rhodium metal (Fm-3m, no. 225), kink in the A-type step on the (111) surface, unreconstructed, from the vicinal (15 13 23) surface with kinks 12.0 Å apart and terraces 8.7 Å wide, mean over the Rh atoms with 10 neighbours within 3.20 Å by GGA-PBEsol → displacement Δz from the ideal bulk site along the outward normal of the vicinal surface 0.04 Å, average relative bond-length change Δd/d_bulk 0.0 %, mean energy of the filled d states (E_F set to zero) -2.67 eV
TiB2 (P6/mmm), (11-20) surface, AlB2-type structure, 16.6 Å slab, relaxed in the 1×1 cell, cut between atomic planes 1.51 Å apart, with Ti and B outermost on both sides, for the Ti atom 1.50 Å below the outermost atom by r²SCAN → outward relaxation relative to the bulk-terminated position 0.03 Å, in-plane displacement from the bulk position 0.00 Å, net Bader charge 1.53 e, nearest Ti–B separation 2.329 Å
iridium (Fm-3m, no. 225), step kink (step edge ∥ [011]) on the (100) surface, unreconstructed, from the vicinal (29 -5 3) surface with kinks 10.8 Å apart and terraces 9.8 Å wide, for the Ir atom with 11 neighbours within 3.25 Å by GGA-PBEsol → displacement Δz from the ideal bulk site along the outward normal of the vicinal surface 0.05 Å, average relative bond-length change Δd/d_bulk -0.6 %, mean energy of the filled d states (E_F set to zero) -3.70 eV
ZrB2 (P6/mmm), (10-11) surface, AlB2-type structure, 17.4 Å slab, relaxed in the 1×1 cell, cut between atomic planes 1.45 Å apart, with B outermost on both sides, for the Zr atom 2.43 Å below the outermost atom by r²SCAN → outward relaxation relative to the bulk-terminated position -0.03 Å, in-plane displacement from the bulk position 0.01 Å, net Bader charge 1.63 e, nearest Zr–B separation 2.431 Å